Computed values

AlN, Pd_Al defect, charge +1, spin 1, about C3v symmetry, nucleus: N with 4 Al at 1.87 to 1.90 Å, 4.79 Å from the atom with the most spin, mean of 6 alike by r²SCAN on HSE06 geometries => e²Qq/h (¹⁴N) -0.05 MHz, Voronoi atomic spin population ρ 0.022 electrons